Simulation summary

We ran r2SCAN on an O atom (bonded to 2 In and 2 Ga; to 1 In and 2 Ga without the defect; 2.77 Å from the defect) at interstitial H (charge -1; as H on metal; nearest metals Ga at 1.7 Å, Zn at 1.8 Å, Zn at 2.1 Å, Zn at 3.3 Å and Ga at 3.7 Å) in low-density amorphous InGaZnO4 (5.53 g/cm³) (remark: such values missed their lab check; a learned potential made the glass; usually not the lowest form at this charge; includes a lasting rearrangement of the glass; the sign means little, as η is near 1) and found that its quadrupole coupling C_Q of ¹⁷O is 2.87 MHz and its field-gradient asymmetry η is 0.95.